Simulation summary

Q: What does M06 give for Na2BaSrB2O6 (space group Cm)?
A: The calculated band gap is 6.18 eV.

Task: estimate the HSE06 result for PtTi (space group R-3m).
Answer: calculated band gap 0.00 eV

Q: What does HSEsol give for GaAlZr6P (space group P-6)?
A: The calculated band gap is 0.00 eV.

Q: What does HSE06 give for SnCu7 (space group Fm-3m)?
A: The calculated band gap is 0.00 eV.

Q: What does HSE06 give for SnHgAg2Se4 (space group Pmn2_1)?
A: The calculated band gap is 0.46 eV.

Task: estimate the HSE06 result for InCdZn2Ca2Ba (space group R3m).
Answer: calculated band gap 0.00 eV

Task: estimate the PBEsol result for Sn3CGe2 (space group P-4m2) (-0.75% [001] uniaxial strain).
Answer: calculated band gap 0.00 eV

Task: estimate the HSE06 result for CoTi3S6 (space group R3) (ordering with R3 symmetry, 55% of pairs unlike).
Answer: calculated band gap 0.52 eV
As measured, Co0.3333TiS2 (alloy) has a band gap of 0 eV (a metal, no gap).